SrLa2Mn2O7 (No. 139) by r²SCAN+U => logarithmic volume derivative of the magnetic moment 0.26, K 157 GPa
Y2Ge (No. 189) by r2SCAN => logarithmic volume derivative of the magnetic moment 0.13, K 68.4 GPa
La2Co3RuSi4 (No. 115) by r2SCAN => logarithmic volume derivative of the magnetic moment 1.84, K 112 GPa
Mn3CrS8 (R-3m) by r²SCAN+rVV10 => logarithmic volume derivative of the magnetic moment 0.18, K 28.4 GPa